DFT results

PBEsol gives the (100) surface of Sc2In3GaN6 (C2/m) (14.4 Å film) a workfunction of 4.08 eV.